| formula | symmetry | system | functional | remark | result |
|---|---|---|---|---|---|
| ZrN | #225 | freestanding 0.69-nm-thick (100)-oriented thin film, 3-layer slab | r2SCAN | not checked against measurements | formation energy per atom relative to the parent bulk crystal at 0 K 0.338 eV atom⁻¹; surface excess energy based on nominal area at 0 K 1.55 J m⁻² |
| amorphous InGaZnO4 (cooled at 270 K/ps) | - | O atom (bonded to 1 Ga and 2 Zn; to 1 In, 1 Ga and 1 Zn without the defect; 3.23 Å from the defect) at an O vacancy holding one H (charge -1; as H on metal; the missing O was bonded to 2 In and 2 Zn; nearest metals Zn at 1.7 Å, Zn at 1.9 Å, In at 2.7 Å, In at 2.7 Å and Ga at 3.2 Å) | r2SCAN | not checked against measurements; a learned potential made the glass; metals trap two of the electrons, and in HSE06 such forms are almost never as stable as charge +1; includes a lasting rearrangement of the glass; without the cell's charged background, about 0.2 eV higher per unit of positive charge; with the core hole its sign may differ | O 1s binding energy shift in the initial-state approximation, relative to the O mean in the pristine film -0.68 eV; O 1s BE shift (initial state only, same atom, defective minus pristine) -0.05 eV |
| the reaction CoI* → Co* + I* on Al/Co-terminated CoAl(110) | - | - | optB88-vdW//rev-vdW-DF2 | the same calculation in rev-vdW-DF2 missed its lab check; the program warned about an electronic state; no saddle, as the path falls straight to the products | ΔE_max of the proposed path vs. adsorbed reactant 0.12 eV |
| B-Ta2O5 | #15 | F interstitial (F_i) | G0W0 from r2SCAN + r2SCAN relaxation energies | a lower state may be missing; the guest may have taken a host atom's site; the host's gap is unsure; the carriers probably lie mostly on the host's atoms; not converged with the cell's size; not checked against measurements | (3+/2+) triple donor level above the valence band 1.46 eV; (2+/+) double donor level above the valence band 1.20 eV |
| MoOF4 adsorbed on Mo(110) | - | - | detailed balance with unit sticking on RPBE//rev-vdW-DF2 | the same calculation in rev-vdW-DF2 missed its lab check on binding energies | log10 of the desorption rate constant in s⁻¹ at 200 °C -3.1; log10 of the desorption rate constant in s⁻¹ at 300 °C 0.5; log10 of the desorption rate constant in s⁻¹ at 400 °C 3.0 |
| Au3Zr | #59 | upper face (010), I along [100], single grain, diffuse surfaces (p = 0), lattice parameters with a less than b | r2SCAN + a Boltzmann size-effect model | not checked against measurements; its bulk resistivity comes from a calculation that missed its lab check | ρ(295 K) of a square wire, w = h = 5 nm 71.9 μΩ cm; ρ(295 K) of a square wire, w = h = 10 nm 50.8 μΩ cm; ρ(295 K) of a square wire, w = h = 20 nm 40.9 μΩ cm |
| organosilicate glass (SiCOH) with 25% of its bridges as Si-CH2-Si (Si32C16O48H32 model) | - | one NH3 molecule, at one supercell's bottleneck, with a closest H–O contact of 2.08 Å and its centre 1.67 Å from the nearest atom of the empty host | r2SCAN on r2SCAN+rVV10 geometries | not checked against measurements; the glass is a bond-switching model | gas permeation barrier, taken as the maximum insertion energy along the easiest path through the glass with respect to the free gas 0.24 eV; Ea for diffusion (highest transition state on the easiest route through the glass vs. the most stable site) 0.48 eV |
| hydroxylated m-ZrO2(-111) surface (4.5 bridging OH/nm²) | - | inhibitor layer of pyridine (bound by pyridine → pyridine*), supercell area of 1.33 nm² | optB88-vdW//r2SCAN+rVV10 | r2SCAN+rVV10 missed its lab check on layers' densities and losses; this layer may not form | ΔE_rxn per added molecule, 0 → 0.8 nm⁻² -1.19 eV; ΔE_rxn per added molecule, 0.8 → 1.5 nm⁻² -1.28 eV; ΔE_rxn per added molecule, 1.5 → 2.3 nm⁻² -1.25 eV; ΔE_rxn per added molecule, 2.3 → 3 nm⁻² -1.32 eV; ΔE_rxn per added molecule, 3 → 3.8 nm⁻² -1.13 eV; ΔE_rxn per added molecule, 3.8 → 4.5 nm⁻² -0.72 eV |
| PH2* ⟶ PH* + H* dissociation on the mixed Ru/Si-terminated (110) facet of RuSi (CsCl type) | - | - | RPBE//rev-vdW-DF2 | not checked against measurements | reaction energy with each species adsorbed separately 0.41 eV |
| 3-atom iridium nucleus on the clean GaN(10-10) surface | - | non-reacted adsorption configuration | r2SCAN+rVV10 | this method missed its lab check | energy of the heaped or upright form less the flat-lying form 0.94 eV |
| 4H-SiC | #186 | Br substituting for C (BrC), 4H polytype, C(h) site, q = +3, no phonon-carrier scattering, defect concentration 1×10²⁰ cm⁻³, directionally averaged | HSE06 (partly with r2SCAN force constants) + T-matrix and Boltzmann transport | the same calculation in r2SCAN missed its lab check on dopants that give free carriers; the defect's scattering is probably a little low; from a small supercell, whose images affect the defect strongly | κL (300 K, boundary MFP 20 nm) 24.3 W m⁻¹ K⁻¹; κL (300 K, boundary MFP 100 nm) 48.7 W m⁻¹ K⁻¹; κL (300 K, boundary MFP 1000 nm) 80.2 W m⁻¹ K⁻¹ |
| amorphous In-Zn oxide (In:Zn = 1:1) | - | In atom (neighbours O at 2.04, 2.06 and 2.10 Å; H at 1.75 Å; nearest metal Zn at 2.97 Å; 1.75 Å from the defect) at interstitial H (charge -1; as H on metal; nearest metals In at 1.7 Å, In at 1.9 Å, In at 2.7 Å, In at 2.8 Å and In at 3.4 Å) | LAK ΔSCF on r2SCAN geometries | not checked against measurements; a learned potential made the glass; usually not the lowest form at this charge; without the cell's charged background, about 0.2 eV higher per unit of positive charge | In 3d XPS binding energy shift vs. the mean over In atoms in the defect-free film 0.43 eV |
| BN | #216 | Si substituting for B (SiB), q = +1, without phonon-carrier scattering | r2SCAN + T-matrix and Boltzmann transport | this method missed its lab check on dopants that give free carriers; the defect's scattering is probably a little low | κL at 300 K with 1 × 10¹⁷ defects/cm³ 813 W m⁻¹ K⁻¹; lattice thermal conductivity (LTC) with 1 × 10^18 defects/cm^3 at T = 300 K 804 W m⁻¹ K⁻¹; lattice thermal conductivity (LTC) with 1 × 10^19 defects/cm^3 at T = 300 K 736 W m⁻¹ K⁻¹; κph (T = 300 K, N_def = 1 × 10²⁰ cm⁻³) 505 W m⁻¹ K⁻¹; 300 K lattice thermal conductivity at a defect density of 1E21 cm-3 239 W m⁻¹ K⁻¹ |
| a-In-Ga-O (cation ratio In:Ga = 1:1) | - | O atom (bonded to 1 In and 2 Ga; 2.81 Å from the defect) at an O vacancy (charge +2; the missing O was bonded to 2 In and 1 Ga; nearest metals In at 2.1 Å, In at 2.4 Å, Ga at 2.6 Å, Ga at 3.6 Å and In at 3.7 Å) | r2SCAN | not checked against measurements; a learned potential made the glass; includes a lasting rearrangement of the glass; without the cell's charged background, about 0.2 eV higher per unit of positive charge; with the core hole its sign may differ | O 1s binding energy shift in the initial-state approximation, relative to the O mean in the pristine film 0.28 eV; O 1s BE shift (initial state only, same atom, defective minus pristine) 0.03 eV |
| a-In-Zn-O (cation ratio In:Zn = 1:2) | - | In atom (bonded to 5 O; 3.07 Å from the defect) at interstitial H (charge -1; as a hydroxyl; nearest metals Zn at 2.4 Å, In at 2.4 Å, In at 2.8 Å, Zn at 3.0 Å and In at 3.0 Å) | r2SCAN | not checked against measurements; a learned potential made the glass; it may ionize in a larger cell; metals trap two of the electrons, and in HSE06 such forms are almost never as stable as charge +1; without the cell's charged background, about 0.2 eV higher per unit of positive charge; with the core hole its sign may differ | In 1s binding energy shift in the initial-state approximation, relative to the In mean in the pristine film 0.12 eV; In 1s BE shift (initial state only, same atom, defective minus pristine) -0.03 eV |
| gaseous tin tetrachloride (SnCl4) | - | Sn atom (bonded to 4 Cl), gas phase, single molecule | r2SCAN+rVV10 | - | length of the Sn–Cl bond 2.30 angstrom |
| TiAl3 | I4/mmm | La migration by the vacancy mechanism, on Al's site, paired with a vacancy of Al | RPBE on r2SCAN geometries | the same calculation in r2SCAN missed its lab check | extrinsic diffusion activation energy (fixed vacancy concentration) 0.75 eV |
| rutile TiO2 | - | (110) film strained 25% of the way to the lattice of SnO2, space group Ima2, the ideal rutile cell's axes a ≤ b | PBEsol | the same calculation in r2SCAN+rVV10 missed its lab check; functionals disagree on whether it's polar; the cell is polar, so this may be a frozen ferroelectric's response; r2SCAN+rVV10 missed a lab check of how strain shifts anatase's soft mode; undoped rutile TiO2 comes out much too soft | soft-mode frequency along the a axis 79 cm^-1; soft phonon frequency for polarization along b 79 cm^-1; frequency of the soft mode polarized along c 37 cm^-1; fractional soft-mode contribution to ε_ion along a 0.26; relative weight of the soft mode in the phonon part of the permittivity (E ∥ b) 0.26; relative contribution of the soft mode to the lattice dielectric constant along c 0.81 |
| gas-phase formation of SiCl3OCHO and HCl from SiCl4 and HCOOH by protonolysis | - | - | CCSD(T)//ωB97X-D3(BJ) | the same calculation in ωB97M-V missed its lab check on activation energies | Δ‡H at 298 K (singlet PES, referenced to separated reactants) 83.0 kJ/mol |
| rutile TiO2 codoped with 1 Al_Ti and 1 Ta_Ti per 8 f.u. | - | most energetically favorable configuration examined, (110) film with 0% biaxial misfit strain, symmetry Cm, ideal rutile parent-cell axes a ≤ b, constant-strain monodomain response at 0 K | PBEsol | the same calculation in r2SCAN+rVV10 missed its lab check; for one orientation of the dopants; the cell is polar, so this may be a frozen ferroelectric's response; undoped rutile TiO2 comes out much too soft | average static dielectric constant 119; static out-of-plane permittivity 144; total (electronic + ionic) dielectric constant along a 124; static relative permittivity along the b axis 124; c-axis static κ 108 |
| gaseous Ta(NtBu)Br3 | - | name: tribromo(tert-butylimido)tantalum | ωB97M-V//ωB97X-D3(BJ) | - | proportion of N 2p character in the vertically ionised molecular orbital 47 %; proportion of Br 4p character in the vertically ionised molecular orbital 24 %; proportion of Ta 5d character in the vertically ionised molecular orbital 14 %; proportion of C 2p character in the vertically ionised molecular orbital 12 %; RMS radius of the orbital vacated by vertical ionization 2.1 angstrom |
| gas-phase dissociative ionization e⁻ + AuMe(C2H4) → AuMe + C2H4⁺ + 2 e⁻ | - | - | ωB97M-V//ωB97X-D3(BJ) | not checked against measurements | thermochemical threshold at 0 K 11.47 eV |
| bare Ge(100) p(2×2) surface with tilted dimers | - | Si atom (in ClH2Si; bonded to 2 H and Cl, and to Ge of the surface) of reacted SiH2Cl2 (split into ClH2Si (on Ge) and Cl (on Ge)), coverage = 0.78/nm2 | r2SCAN+rVV10 | other products may be lower | length of the Si–H bond 1.48 angstrom; length of the Si–Cl bond 2.08 angstrom; Si–Ge bond length to the surface 2.37 angstrom; height above the topmost non-hydrogen atom of the adsorbate-free surface 1.7 angstrom |
| clean Cu(111) | - | Cl atom (bonded to 3 Cu of the surface) of reacted ZnCl2 (split into ClZn (on Cu) and Cl (on Cu)), coverage = 1.14/nm2 | RPBE ΔSCF on r2SCAN+rVV10 geometries | not checked against measurements; other products may be lower | BE(Cl 2p3/2) + Φ(adsorbate-free surface) − BE(Cl 2p3/2, Cl bonded to Zn in ZnCl2 gas) -3.04 eV |